First-principles data

optB86b-vdW gives tetragonal HfTe (I4$_{1}$md) (remark: without LO-TO splitting) a top zone-centre optical mode of 185 1/cm.